Simulation summary

r2SCAN with HSE06 band edges gives a missing Ti atom in Ti3O3N2 [No. 63] (equilibrated with the material's decomposition phases, lattice site 4c (0, 0.2, 0.25)) (remark: further charges may be stable) a ΔHf (EF = E_VBM + Eg/2) of 3.62 eV.
r2SCAN gives a neutral missing Gd atom in pyrochlore Gd2Sn2O7 (in the gadolinium-rich limit) an E_f of 14.31 eV.
r2SCAN predicts that the (21-30) surface of CuSCN [P63mc] (ending in CuSCN over CuSCN) has a mean in-plane tensile surface stress of -0.3 N/m.
PBE0 gives Sr at the Zr position complexed with Al at the Zr position in monoclinic ZrO2 [No. 14] (remark: the host may rearrange around Al_Zr–Sr_Zr(-1)) a (1-/3-) transition level above the valence band of 2.37 eV.
HSE06 gives the (010) surface of Bi3GaS6 [Cmc21] (ending in 2 S over S and 3 Bi, from the bulk band edges) a VBM depth below vacuum of 6.66 eV.
r2SCAN gives a neutral missing O atom in ZnGa2O4 [No. 74] (8h site at (0, 0.01, 0.24), O-rich conditions) an E_f of 4.77 eV.
DD-RSH-CAM gives the H interstitial in OsSbSe [No. 14] a (1+/0) donor level above the valence band of 1.13 eV, a (1+/0) donor level below the conduction band of 0.49 eV, a (0/1-) acceptor level above the valence band of 1.16 eV and a (0/1-) acceptor level below the conduction band of 0.47 eV.
r2SCAN with HSE06 band edges predicts that La vacancy in ZrCuSiAs-type LaZnAsO [P4/nmm] (in the growth that favours it most) has a formation energy E_f of the defect with charge 0 for a Fermi level at the top of the valence band of 3.93 eV, a formation energy E_f of the defect with charge -1 for a Fermi level at the top of the valence band of 3.94 eV, a formation energy E_f of the defect with charge -2 for a Fermi level at the top of the valence band of 4.00 eV and a formation energy E_f of the defect with charge -3 for a Fermi level at the top of the valence band of 4.14 eV.
r2SCAN+rVV10 predicts that a self-trapped hole (STH) in C6H5Cl2NaO4S [No. 14] has a trapping energy of 0.29 eV, a level position above the VBM of 0.70 eV, an energy cost of the lattice distortion of 0.41 eV and a barrier height for site-to-site hopping of 0.07 eV.
r2SCAN+U+rVV10 gives FeInO2Cl2 [No. 25] an E_hull of 72 meV per atom and a calculated density of 4.24 g cm⁻³.
r2SCAN gives an electron trapped by its own lattice distortion in zircon-type LuVO4 a trapping energy of 0.24 eV, an Ec − Et of 1.09 eV, an energy cost of the lattice distortion of 0.85 eV and a barrier height for site-to-site hopping of 0.24 eV.
r2SCAN gives LiNbO3-type MgSnO3 a mean atomic volume of 11.1 Å³/atom.
r2SCAN with HSE06 band edges gives a missing Sb atom in CuPdSbS3 [No. 19] (remark: further charges may be stable) an E_ZPL (electron capture, initial charge +1) of 0.84 eV and a relaxation energy E_rel (electron capture, initial charge +1) of 0.52 eV.
r2SCAN with HSE06 band edges predicts that Sn at the Te position in alpha-TeO2 (at the chemical potential limit most favorable to the defect) (remark: further charges may be stable) has a formation energy E_f of the defect with charge 0 for a Fermi level at the top of the valence band of 2.27 eV, a formation energy E_f of the defect with charge -1 for a Fermi level at the top of the valence band of 4.53 eV and a formation energy E_f of the defect with charge -2 for a Fermi level at the top of the valence band of 6.88 eV.
r2SCAN predicts that the Sr5Si3(112) surface [No. 140] (a half-occupied layer of Sr termination above Sr) has a mean in-plane tensile surface stress of 0.8 N/m.
r2SCAN+rVV10 gives the (20-1) surface of AgMo6Te6 [C2/m] (ending in Te over Te and Mo) a cleavage energy of 23.2 meV Å⁻² and a mean in-plane tensile surface stress of 0.1 N/m.